DFT results

Task: estimate the r2SCAN result for Cu at the Σ5 (210)[001] symmetric tilt grain boundary in fcc Rh (substituting for Rh, 6.19 solute atoms per nm²).
Answer: d_min(Cu-Rh) 2.34 angstrom, copper solute charge by Bader partitioning 0.19 e and extra boundary-normal displacement of the grains compared with the clean boundary (positive = expansion) -0.18 angstrom